Formula & Symmetry & Case & Theory & Remark & Result & measured \\
\hline
ordered Sn₀.₃₁₂₅Ge₀.₃₇₅Si₀.₃₁₂₅ & #1 & - & HSE06 & - & calculated largest gap near E_F 0.337 eV; calculated HOMO-LUMO gap 0.337 eV & - \\
ordered NiTe₀.₅Se₁.₅ & #166 & - & HSE06+D3(BJ) & doubtful: it includes the strain energy of another functional's geometry & ΔE_f -0.30 eV atom⁻¹ & - \\
Mg₂SiO₄ & #70 & - & PBEsol & - & ΔE_f -2.80 eV atom⁻¹ & Mg2SiO4 (forsterite, Pnma): formation enthalpy = -2177 kJ/mol, or -3.2236 eV/atom (298.15 K) \\
IrRuPtNiSi4 & Ima2 & - & PBEsol & - & ΔE_f -0.60 eV atom⁻¹ & - \\
ordered Hg₀.₅Zn₀.₅S₀.₅Te₀.₅ & #24 & neutral Zn monovacancy, 32-atom supercell, referenced to the pure elements & r2SCAN & - & defect formation enthalpy ΔH_f 2.33 eV & - \\
GaAl2As3 & P3m1 & (11-20) surface, 8.0 Å film & r2SCAN & - & E_vac − E_CBM 4.07 eV & - \\
InGaNAs & #156 & (112̄0) slab, 5.6 Å thin film & r2SCAN & - & E_vac − E_CBM 4.62 eV & - \\
ScAu2Al & Fm-3m & neutral Au vacancy, 32-atom cell & PBEsol & - & DOS near E_F (about ±0.4 eV) 0.450 states/eV per atom & - \\
W2MoN3 & P-6m2 & (11-20) surface, 8.5 Å film & PBEsol & - & specific surface energy 2.13 J/m2 & - \\
Pd₃NiZn₂ & #65 & - & PBEsol+DMFT & - & maximum PM-phase persistent d-shell moment 0.670 μB; largest instantaneous d-shell magnetic moment 1.007 μB; quasiparticle mass enhancement factor m*/m_b 3.653 & - \\
Ba₂MgF₆ & #164 & (101̄0) slab, 9.9 Å thin film & vdW-DF2 & - & valence band maximum below the vacuum level 6.34 eV & - \\
Cr2GaN & R3m & - & r2SCAN & - & calculated band gap 0.00 eV & - \\
Ca2HfIr3 & P63/mmc & - & PET-OMat-S (machine-learned potential) & - & cell volume per atom 19.6 Å³ per atom & - \\
Ti₅O & #15 & - & HSE06 & - & calculated band gap 0.00 eV & - \\
Ba₂WInO₆ & #225 & Ba-site Cs, 1/8 substitution & BLYP & doubtful: it includes the strain energy of another functional's geometry & energy of substitution 1.62 eV & - \\
K₂CuVS₄ & #70 & (100) slab, 5.3 Å thin film & PBEsol & - & valence band maximum below the vacuum level 3.88 eV & - \\
Mg₂LaInSi & #107 & (100) slab, 4.4 Å thin film & PET-OMAD-S (machine-learned potential) & - & specific surface energy 0.85 J/m2 & - \\
Ti₂TaZn & #123 & (110) slab, 4.5 Å thin film & BEEF-vdW & - & DOS near E_F (about ±0.2 eV) 1.327 states/eV per atom & - \\
Ca₂AuP & #8 & - & GW (G₀W₀@HSE06) & - & calculated band gap 1.06 eV & - \\
CsBr & - & (10-10) film, about 13 Å thick, with Tl for the outermost Cs & r2SCAN & - & E_vac − E_CBM 2.07 eV & - \\
PtSnMoS₆ & #149 & atomically thin sheet, layer number N = 1 & r2SCAN+rVV10 & - & cleaving energy 0.31 J/m2 & - \\
CrMnRh₆ & #123 & - & r2SCAN & - & DOS near E_F (about ±0.4 eV) 1.082 states/eV per atom; DOS spin polarization near E_F 28.92 %; maximum spin magnetic moment on a single atom 3.802 μB & - \\
CoAg₄Cu₃ & #156 & - & MACE-MPA-0 (machine-learned potential) & - & G_VRH 35.20 GPa; E_VRH 95.05 GPa; elastic stiffness c11 168.8 GPa; elastic stiffness c12 101.3 GPa; elastic stiffness c13 62.14 GPa; elastic stiffness c33 167.4 GPa & - \\
LaTl2BiSe4 & P2/m & - & PBEsol & - & bulk modulus K 41 GPa & - \\